Computed values

Compound & Symmetry & System & Functional & Remark & Result \\
\hline
alpha-BeO & - & $\mathrm{Li_{i}}$ center, in the q = +1 charge state & PBEsol & - & on-site force constant of Li (softest direction) 9.6 eV/Å²; on-site force constant of Li (intermediate direction) 14.2 eV/Å²; on-site force constant of Li (stiffest direction) 14.2 eV/Å² \\
gas-phase electron–PdOBr collision process yielding the PdO⁺ fragment ion, a neutral Br atom and 2 free electrons & - & - & CCSD(T)//ωB97X-D3(BJ) & not checked against measurements & thermochemical threshold energy at 0 K 11.42 eV \\
single gas-phase pair of neutral O and Si atoms & - & pair energy minus the sum of the isolated-atom energies, lowest state found & scalar-relativistic r²SCAN & not checked against measurements & interaction energy (0.8 Å apart) 69.47 eV; interaction energy (0.9 Å apart) 36.15 eV; interaction energy (1 Å apart) 15.74 eV; interaction energy (1.1 Å apart) 3.886 eV; interaction energy (1.2 Å apart) -2.720 eV; interaction energy (1.3 Å apart) -6.161 eV \\
HCHO* → CH$_{2}$* + O* on the Al-terminated Al$_{3}$Ti(110) surface & - & - & RPBE//rev-vdW-DF2 & - & activation barrier from the adsorbed reactant 0.48 eV; energy of the transition state relative to the gas-phase reactant -0.34 eV \\
the reaction SiHCl3* → SiCl3* + H* on Si-terminated TiSi(210) (axes b < c < a) & - & - & r²SCAN+rVV10//rev-vdW-DF2 & not checked against measurements & reaction energy (each species adsorbed separately) -0.33 eV \\
W(110) with 3.5 Br/nm² on the terrace & - & etch step *WBr2 + *Br → WBr3(g) (the W is an adatom, and takes Br from the terrace), periodic surface cell, 1.13 nm² in area & r²SCAN+rVV10 & - & Bader charge of the reacting Br atom at the transition state -0.56 e \\
bare AlN(10-10) & - & surface Al atom (bonded to 3 N, and to O of the adsorbate; 0.1 Å above the adsorbate-free surface's top heavy atom; one of 2 alike) beside reacted acetylacetone (enol) (split into C5H7O2 (on Al and N) and H (on N)), coverage 1.08 per nm² & HSE06 ΔSCF on r²SCAN+rVV10 geometries & its lab check passed, but had no case like this; its calibration, in a metal, may not carry over; other products may be lower & core-level Al 2p3/2 binding energy (from the vacuum level of the adsorbate-free surface, calibrated to one measured line) 77.91 eV \\
amorphous InGaZnO4 of low density (4.75 g/cm³) & - & O atom (bonded to 1 In, 1 Ga and 1 Zn; 2.91 Å from the defect) at interstitial H (charge -1; as H on metal; nearest metals Ga at 1.5 Å, Ga at 3.2 Å and In at 4.0 Å) & r2SCAN & not checked against measurements; a learned potential made the glass; usually not the lowest form at this charge; without the cell's charged background, about 0.2 eV higher per unit of positive charge; with the core hole its sign may differ & initial-state O 1s binding-energy shift (relative to its element's mean in the defect-free film) -0.44 eV; initial-state O 1s binding-energy shift (relative to the same atom without the defect) -0.15 eV \\
*Hf(NH$_{2}$)Cl$_{2}$ → *Hf(NH$_{2}$)Cl + *Cl on the Hf/N-terminated HfN(100) facet & - & - & optB88-vdW//rev-vdW-DF2 & the same calculation in rev-vdW-DF2 missed its lab check & activation barrier from the adsorbed reactant 0.27 eV \\
ZrSiO$_{4}$ & I4$_{1}$/amd, no. 141 & $\mathrm{V_{Zr}}$ center, charge +1, spin 1/2, about C1 symmetry, nucleus: Si with 4 O at 1.60 to 1.70 Å, 1.7 Å from the atom with the most spin & HSE06 & the state is in doubt & net spin on the atom (in its Voronoi cell) -0.005 electrons; net s spin on the atom (in its PAW sphere) -0.004 electrons; net p spin on the atom (in its PAW sphere) -0.009 electrons; net d spin on the atom (in its PAW sphere) 0.002 electrons \\
disordered RuO2 layer on Ru(0001), with 3.8 OH per nm² (a model of ruthenium's native oxide) & - & reaction O-H* + Hf(NMe2)4 → O-Hf(NMe2)3* + HNMe2 (Hf(NMe2)4 = tetrakis(dimethylamido)hafnium), 1.57 nm² cell, gas at 10 Pa & transition-state theory on optB88-vdW//r²SCAN+rVV10 & not checked against measurements; its electronic state is in doubt; one patch of a glass that a learned potential made & Arrhenius activation energy of desorption of the gaseous product (250 °C) 0.72 eV; log10 of the rate constant of desorption of the gaseous product in s⁻¹ (250 °C) 11.7 \\
atomic O adsorbed on TiN(111), with a full layer of NH in the places of the next N & - & coverage of 1.08 nm⁻² & r²SCAN+rVV10 & an idealized termination; a bond of the surface opens & deformation energy of the surface 3.10 eV; interaction energy of the deformed adsorbate and surface -8.20 eV; nonlocal dispersion term of the adsorption energy 0.05 eV; zero-point energy change on adsorption 0.08 eV; highest harmonic wavenumber of the adsorbate 994 cm-1 \\
gaseous V(SH) & - & name: (sulfanyl)vanadium & ωB97M-V without VV10//ωB97X-D3(BJ) & - & dipole moment 4.34 D \\
amorphous HfO2 with 6.7 OH per nm² & - & reaction O-H* + HfCp2Me2 → O-Hf(C5H5)2Me* + CH4 (HfCp2Me2 = bis(cyclopentadienyl)dimethylhafnium) at a full inhibitor layer of (dimethylamino)trimethylsilane (bound by SiMe3(NMe2) + H* → SiC3H9* + C2H7N; 2.5 per nm²), less one molecule per cell,, 1.19 nm² cell & ωB97M-V//r²SCAN+rVV10 & not checked against measurements; one patch of a glass that a learned potential made & transition-state energy (relative to the separated reactants) 0.21 eV; activation barrier (from the adsorbed state) 1.46 eV; shift of the transition-state energy by the inhibitor (inhibited less uninhibited surface, each at its best site) 0.54 eV; reaction energy (from the separated reactants to the adsorbed products) -1.97 eV; reaction energy (from the separated reactants to the separated products) -2.18 eV \\
the reaction Al(CH3)2Cl* → Al(CH3)Cl* + CH3* on Al/Co-terminated CoAl(110) & - & - & rev-vdW-DF2 & this method puts whole depositions too far uphill & reaction energy (each species adsorbed separately) -0.60 eV \\
C$_{2}$H$_{2}$* -> CHC* + H* on γ-TiAl(110) with Al termination & - & - & optB88-vdW//rev-vdW-DF2 & not checked against measurements & reaction energy (each species adsorbed separately) -0.34 eV \\